compound & symmetry & case & theory & remark & result \\
\hline
(3-dimethylaminopropyl)dimethylindium adsorbed on bare β-Ga2O3(010) & - & coverage 0.73 per nm², intact & r²SCAN+rVV10 & partly dissociated, with a bond stretched by over 18%; the surface is metastable, as it has a lower form; at best metastable, as a reacted form is lower in r2SCAN+rVV10 & shortest adsorbate–surface In–O distance 2.15 Å; shortest adsorbate–surface C–Ga distance 1.98 Å; largest change in In-C bond length on adsorption 1.757 Å; largest change in In-N bond length on adsorption 0.079 Å; largest change in C-N bond length on adsorption 0.011 Å \\
HfO2, tetragonal, S.G. P42/nmc, 6.25% of cation sites occupied by Ti & - & clamped to the polar phase's (111) plane at -2% biaxial strain, in its own lowest orientation, one quasi-random Hf30Ti2O64 cell & r²SCAN+rVV10 & the tetragonal cell is distorted, and is tetragonal only on average & mean Born dynamical charge of Ti 4.92 e; mean Born dynamical charge of Hf 5.12 e; mean Born dynamical charge of O -2.55 e \\
SiO2 on Si0.75Ge0.25(110) strained to Si & - & Si atom (bonded to 2 O at 1.61 to 1.62 Å, 1 Si at 2.31 Å and 1 Ge at 2.38 Å; bonded to the added O; 0.9 Å into the Si0.75Ge0.25 from the interface) at interstitial O (charge 0; 0.3 Å into the Si0.75Ge0.25 from the interface) in a stack & hybrid DFT (HSE06) & one small model of the interface & IAO-derived net atomic charge q(Si) in the ground state 1.05 e \\
beta-N4Si3 & #176 & hydrogen atom occupying a nitrogen lattice site (H_{N}), 2c (on the threefold axis) N site, neutral, H relaxed off the site, 1e20 defects/cm³, 300 K, relaxation-time approximation & r²SCAN + T-matrix and Boltzmann transport & this method missed its lab check; this method makes the pure crystal's conductivity far too high; rough, as an atom is too loosely held to be harmonic & frequency below which phonons contribute 50% of κL 3.5 THz; MFP below which phonons contribute 50% of the lattice thermal conductivity 150 nm \\
amorphous InGaZnO4 quenched at 270 K/ps & - & O atom (bonded to 1 In and 2 Ga at 1.80 to 2.38 Å), defect-free, quenched sample 1 & HSE06 on r²SCAN geometries & such values missed their lab check; a learned potential made the glass & nuclear quadrupole coupling constant C_Q of ¹⁷O 4.79 MHz \\
pair of neutral P and Sr atoms in vacuum & - & lowest electronic state found, the interaction energy over the bare nuclei's repulsion & scalar-relativistic r²SCAN & not checked against measurements & screening function φ(0.5 Å) 0.0697; screening function φ(0.6 Å) 0.0472; screening function φ(0.7 Å) 0.0339; screening function φ(0.8 Å) 0.0255; screening function φ(0.9 Å) 0.0194; screening function φ(1 Å) 0.0145 \\
polar o-Hf0.5Zr0.5O2 with 6.25% of the cations replaced by C & - & stress-free, one quasi-random Hf15Zr15C2O64 cell, lowest unconstrained path found for polarization reversal in 32 formula units & HSE06 on r²SCAN+rVV10 geometries & - & calculated E_gap (at the transition state) 4.87 eV \\
the gas-phase reaction CH3F → CHF + H2 & - & - & PBE0-D3(BJ)//ωB97M-V & the same calculation in ωB97M-V missed its lab check on main-group barriers & single-step activation enthalpy at 298 K 406.0 kJ/mol \\
gaseous Fe(OH) & - & name: hydroxoiron & binary-encounter-Bethe (BEB) theory on Hartree-Fock orbitals with an ωB97M-V threshold & not checked against measurements; Hartree-Fock's electronic state may differ from DFT's; a ground state's spin is unsure & total ionization cross section at an incident electron energy of 50 eV 5.11 Å²; total ionization cross section at an incident electron energy of 70 eV 5.40 Å²; total ionization cross section at an incident electron energy of 100 eV 5.38 Å²; total ionization cross section at an incident electron energy of 200 eV 4.60 Å²; total ionization cross section at an incident electron energy of 500 eV 2.97 Å²; total ionization cross section at an incident electron energy of 1000 eV 1.89 Å² \\
amorphous In-Ga-Zn-O (In:Ga:Zn = 4:2:3) & - & O atom (bonded to 3 In; 2.65 Å from the defect) at interstitial H (charge +1; as a hydroxyl; nearest metals In at 2.6 Å, In at 2.6 Å, In at 2.7 Å, Ga at 2.8 Å and In at 3.0 Å) & LAK on r²SCAN geometries & such values missed their lab check; a learned potential made the glass & nuclear quadrupole coupling constant C_Q of ¹⁷O 5.25 MHz \\
amorphous In-Ga-Zn-O (In:Ga:Zn = 1:1:2) & - & O atom (bonded to 1 In, 1 Ga and 1 Zn at 1.84 to 2.25 Å), defect-free, quenched sample 4 & DFT (r2SCAN) & such values missed their lab check; a learned potential made the glass & nuclear quadrupole coupling constant C_Q of ¹⁷O 3.71 MHz; electric field gradient asymmetry parameter 0.79 \\
(10-10)-oriented AlN whose outermost Al atoms each carry one NH2 and whose outermost N atoms each carry one H & - & Al atom (in C4H10AlO; bonded to O and C, and to 2 N of the surface) of the adsorbed product of the step N-H* + AlMe2(OiPr) → N-AlMe(OiPr)* + CH4, coverage 1.08 per nm² & PBEsol ΔSCF on r²SCAN+rVV10 geometries & its lab check passed, but had no case like this; the product may have lower forms & ΔBE(Al 2p3/2) vs. the substrate peak 0.17 eV \\